Computed values

At the DFT-HSE06 level, a vacancy of Hf next to a vacancy of O in HfO2 in Pca21 (charge -3, spin 1/2, on the O site with 3 Hf at a mean 2.10 Å, about C1 symmetry, nucleus: O with 4 Hf at 2.12 to 2.24 Å, 2.24 Å from the atom with the most spin) (remark: the electron may be partly the host's own) shows a net p spin on the atom (in its PAW sphere) of 0.005 electrons.
According to ωB97M-V//r²SCAN+rVV10, the reaction Al(HCOO)2* + F* + HCOOH(g) → Al(HCOO)3* + HF(g) at a top Al atom (originally bonded to 5 F) on amorphous AlF3 (1.39 nm² cell) (remark: not checked against measurements; a state may be metastable; one site of one small amorphous model) has a reaction energy of the ligand's uptake of -0.23 eV.
According to HSE06 on r²SCAN geometries, an H atom (neighbours Zn at 1.67 Å (which has 4 O), Zn at 1.72 Å (4 O); nearest O at 2.24 and 2.48 Å) with the most spin in its sphere at interstitial H (charge 0; as H on metal; nearest metals Zn at 1.7 Å, Zn at 1.7 Å, Ga at 3.0 Å, Zn at 3.3 Å and In at 3.4 Å) in amorphous InGaZnO4 of low density (5.53 g/cm³) (remark: a learned potential made the glass; the structure isn't a minimum in HSE06; this form is never the stable one in HSE06) has a net s spin on the atom (in its PAW sphere) of 0.193 electrons.
At the transition-state theory on ωB97M-V//r²SCAN+rVV10 level, the reaction GeH4(g) + Cl* → H* + GeH3Cl(g) (exchange with a surface group; the two bonds swap partners) at a surface Si atom on Si(001)-(2×1):Cl at an in-plane strain of −1.5% (A = 2.29 nm² per surface cell) (remark: not checked against measurements) shows a log10 of the rate of crossing the barrier in s⁻¹ (from the gas at 1 Torr, per free site, 400 °C) of -9.4, a log10 of the rate of crossing the barrier in s⁻¹ (from the gas at 1 Torr, per free site, 600 °C) of -6.5, a log10 of the rate of crossing the barrier in s⁻¹ (from the gas at 1 Torr, per free site, 800 °C) of -4.6 and a log10 of the rate of crossing the barrier in s⁻¹ (from the gas at 1 Torr, per free site, 1000 °C) of -3.3.
At the PBE0-D3(BJ) level, gaseous As(NCO)3 shows a dipole moment of 2.08 D, a HOMO energy of -8.60 eV, a calculated HOMO-LUMO gap of 6.96 eV, a zero-point energy of 107.2 kJ/mol, a standard entropy at 298 K of 439 J/(mol K) and a harmonic wavenumber of the strongest infrared band of 2330 cm-1.
At the ωB97M-V//r²SCAN+rVV10 level, the etch step *Al + *OH + HF(g) → *Al-F + H2O(g) (HF turning OH into H2O; once the site has reacted with 1 HF) on bare alpha-Al2O3(0001) (surface area of 1.37 nm² per cell) (remark: not checked against measurements; a barrierless path may exist; a higher saddle may lie on the way; a lower path may exist; a surface atom is also pulled from its site; the saddle covers only a later part of the step; the saddle covers only part of the step) shows a reverse barrier (from the adsorbed products) of 0.86 eV.
According to HISS, O-site vacancy in 1:1 In:Zn amorphous oxide (cation atomic ratio) (Fermi energy at EC, chemical potential set by ½O2) (remark: a learned potential made the glass; not checked against measurements) has a standard deviation over sites of the formation energy (charge +2) of 0.77 eV.
According to ωB97M-V//ωB97X-D3(BJ), the gas-phase dissociative electron attachment e⁻ + Ru(allyl)I(CO)3 → RuI(CO)3 + allyl⁻ (remark: not checked against measurements) has a thermochemical threshold energy at 0 K of 2.02 eV.